Formula; Case; Method; Remark; Result
CH3Br adsorbed on W(110); -; optB88-vdW//rev-vdW-DF2; the same calculation in rev-vdW-DF2 missed its lab check; "adsorption energy ΔE_ads (exothermic negative) -0.84 eV; formation energy relative to CH4(g), HBr(g) and H2(g) -0.11 eV"
a Si dangling bond (backed by two Si and one O) near the interface of Al2O3 on Si(001); 0.6 Å into the Si from interface 1, the upper (001) face of Si against Al2O3, total charge 0, reaction: Si• + HF → Si-F + H; r2SCAN; "one path at one site in one model; not checked against measurements"; reaction energy for infinitely separated reactants and products 0.09 eV
α-gallium nitride; tungsten at the gallium position, charge +1, spin 1, about C3v symmetry, nucleus: N with 4 Ga at 1.94 to 1.95 Å, 4.99 Å from the atom with the most spin, mean of 3 alike; r2SCAN on HSE06 geometries; -; "e²Qq/h (¹⁴N) 0.15 MHz; spin density integrated over the atom's Voronoi cell 0.005 electrons"
gaseous YC14H19O in the saturated vapor over solid Y2(OtBu)2(C5H5)4; molecular crystal, space group P21/c, 2 formula units per primitive cell, hypothetical packing copied from the Er analogue; r2SCAN+rVV10//rev-vdW-DF2; "the same calculation in rev-vdW-DF2 missed its lab check on differences between like compounds; melting and decomposition are ignored; a very soft mode may overstate the entropy and pressure"; molar fraction at a saturation vapour pressure of 1 Torr 0.95
indium zinc oxide (amorphous, 1 In per 1 Zn); "O atom (bonded to 1 In and 2 Zn; 3.64 Å from the defect) at an O vacancy holding one H (charge +1; as H on metal; the missing O was bonded to 1 In and 2 Zn; nearest metals Zn at 1.7 Å, Zn at 1.9 Å, In at 2.2 Å, Zn at 3.3 Å and Zn at 3.5 Å)"; LAK on r2SCAN geometries; "such values missed their lab check; a learned potential made the glass"; oxygen-17 quadrupolar coupling C_Q 4.31 MHz
clean Sc2O3(111) surface of the bixbyite phase; reaction Sc* + CH3COOH(g) → Sc(CH3COO)* + H* (on O) at a top Sc atom (originally bonded to 5 O), 1.67 nm² cell; rev-vdW-DF2//r2SCAN+rVV10; "not checked against measurements; a state may be metastable"; reaction energy of the ligand's uptake -2.07 eV
amorphous Ga2O3; "O atom (of a hydroxyl; neighbours Ga at 1.87 Å (which has 4 O), Ga at 1.98 Å (5 O); H at 0.983 Å; 0.98 Å from the defect) at interstitial H (charge +1; as a hydroxyl; nearest metals Ga at 2.4 Å, Ga at 2.5 Å, Ga at 2.8 Å, Ga at 3.0 Å and Ga at 3.1 Å), 1 eV broadening, energy scale calibrated to ZnO's measured peak"; r2SCAN with half a core hole; "such values missed their lab check; a learned potential made the glass; includes a lasting rearrangement of the glass"; "O K-edge absorption threshold (taken at a cross-section of 0.25 Mb) 534.01 eV; centroid energy of the O K-edge absorption spectrum between 528 and 548 eV 540.73 eV; O K-edge XAS peak position (1st of 4 peaks) 535.7 eV; E_peak (O K-edge XAS, 2nd of 4 peaks) 538.8 eV; oxygen K-edge NEXAFS peak position (3rd peak out of 4) 540.8 eV; photon energy of the 4th of 4 absorption maxima at the oxygen K edge 547.0 eV"
amorphous SiO2 with 4.1 OH per nm²; band of the antisymmetric C-H stretch of CH3 bonded to Si (4 modes per cell) at the reacting site after the step O-H* + SiMe3(OMe) → O-SiMe2(OMe)* + CH4, 1.5 nm² cell; rev-vdW-DF2; "one small patch, and a learned potential made the glass; the product may have lower forms"; ⟨d⟩ of the stretching bonds 1.102 Å